DFT results

Crystal	Space group	Case	Theory	Remark	Result
WPt6Ag	P4/mmm	-	r²SCAN+SOC	-	electronic DOS in a window of about ±0.4 eV centered on the Fermi energy 0.654 states/eV per atom
Hg1 Mn1 Te2	R-3m, no. 166	substitutional In impurity at the Hg site, 1 out of 7	PBEsol	-	electronic DOS in a window of about ±0.4 eV centered on the Fermi energy 0.517 states/eV per atom; spin polarisation of the electronic states near the Fermi level 2.67 %; total spin magnetic moment of the cell 23.14 Bohr magnetons; maximum local spin moment 3.402 Bohr magnetons
Al1 Ni1 Ta4	P4/mcc, no. 124	neutral interstitial He atom, 24 atoms/cell	OFR2	-	electronic DOS in a window of about ±0.4 eV centered on the Fermi energy 0.709 states/eV per atom
In3 S2 Se2	R3m, no. 160	neutral S vacancy (site 1 of 2), 28 atoms/cell	HSE12s	-	electronic DOS in a window of about ±0.4 eV centered on the Fermi energy 0.191 states/eV per atom
Ca1 Y1 Zn4	Immm, no. 71	-	r2SCAN	-	electronic DOS in a window of about ±0.4 eV centered on the Fermi energy 0.565 states/eV per atom
Al3 Sb3 Ti10	P-62m, no. 189	neutral interstitial Ar atom, 32 atoms/cell	v2-sregTM	-	electronic DOS in a window of about ±0.4 eV centered on the Fermi energy 0.764 states/eV per atom
Cr1 Fe3 Ta2	R-3m, no. 166	neutral Ta-on-Cr antisite defect, 24 atoms/cell	rMS-RPBEl	doubtful	electronic DOS in a window of about ±0.4 eV centered on the Fermi energy 1.047 states/eV per atom; spin polarisation of the electronic states near the Fermi level -12.80 %; total spin magnetic moment of the cell 13.42 Bohr magnetons; maximum local spin moment 1.609 Bohr magnetons
V2CuAl	P4/mmm	Ag substituting for Cu, 1 in 8	r2SCAN	-	electronic DOS in a window of about ±0.4 eV centered on the Fermi energy 0.804 states/eV per atom
Au13Ag3	Amm2	-	PBEsol	-	electronic DOS in a window of about ±0.4 eV centered on the Fermi energy 0.289 states/eV per atom
C1 N1 Sn2 Zr4	P-3m1, no. 164	neutral Zr vacancy (next to 3 N), 32 atoms/cell	HISS	-	electronic DOS in a window of about ±0.4 eV centered on the Fermi energy 0.334 states/eV per atom
Au1 Ca2 Pd1	P4/mmm, no. 123	neutral Au vacancy, 32 atoms/cell	r2SCAN	-	electronic DOS in a window of about ±0.4 eV centered on the Fermi energy 0.439 states/eV per atom
MgYAu2	Fm-3m	In substituting for Au, 1 in 16	rVV10	-	electronic DOS in a window of about ±0.4 eV centered on the Fermi energy 0.527 states/eV per atom